First-principles data

Q: What does DFT-r2SCAN give for Li3Ti4O9 (P1) (no spin)?
A: The E_f is -3.01 eV per atom.

Task: estimate the DFT-r2SCAN result for rhombohedral B2 K1 Nb1 O6 (#166).
Answer: crystal density 3.30 g cm⁻³, ΔE vs. competing phases 22 meV atom⁻¹ and energy of cohesion 6.35 eV per atom

Task: estimate the r2SCAN+D4 result for Mo2SiSe6 (P2).
Answer: crystal density 4.88 g cm⁻³ and ΔE vs. competing phases 29 meV atom⁻¹

Q: What does DFT-r2SCAN give for orthorhombic Al2 Ni1 Yb1 (#63)?
A: The crystal density is 6.75 g cm⁻³, the ΔE vs. competing phases is -29 meV atom⁻¹, the energy of cohesion is 4.05 eV per atom and the electronic DOS g(EF) is 1.27 per eV per atom.

Q: What does r2SCAN+rVV10 give for monoclinic Mo1 O3 (#6)?
A: The E_f is -2.05 eV per atom.
In the lab, Mo1 O3 (orthorhombic Mo1 O3 type, Pnma) shows a formation enthalpy of -180.3 kcal/mol (298 K).

Task: estimate the DFT-r2SCAN result for orthorhombic In2 Ir1 Mg1 (#63).
Answer: net magnetization 0.00 μB per atom

Q: What does DFT-PBE give for monoclinic Hf3 Mn2 O13 Ta2 (#8)?
A: The theoretical direct band gap is 1.29 eV.

Task: estimate the DFT-HSE06 result for orthorhombic H1 Lu1 S2 (#36).
Answer: theoretical direct band gap 3.58 eV

Q: What does DFT-PBE give for orthorhombic Ba1 In2 Se4 (#66)?
A: The net magnetization is 0.00 μB per atom.

Task: estimate the r2SCAN+rVV10 result for Y(OH)F2·H2O (Pnma) (orbitals: F H O Y).
Answer: theoretical difference between the minimum direct gap and the fundamental band gap of the freestanding monolayer 0.00 eV, monolayer ionization potential 7.40 eV, vacuum level difference across the freestanding monolayer 0.00 eV, theoretical band gap increase from bulk to freestanding monolayer -1.31 eV and isolated-layer net areal moment density m/A 0 μB per nm²

Q: What does r2SCAN+U give for perovskite TlCrO3?
A: The E_f is -1.61 eV per atom.

Q: What does DFT-r2SCAN give for rhombohedral Ag1 Cs3 Se2 (#167)?
A: The crystal density is 4.07 g cm⁻³, the ΔE vs. competing phases is -29 meV atom⁻¹ and the energy of cohesion is 2.74 eV per atom.